DFT results

S substituting for Cu at the (211) twin boundary in θ-CuAl₂, areal solute density 1/0.74 nm⁻² by RPBE (remark: not checked against measurements; the solute relaxes over 1 Å off that site) → segregation energy from its most stable form, off the lattice sites beside an empty Cu site, in bulk CuAl2 (negative if bound) (most stable site) -0.46 eV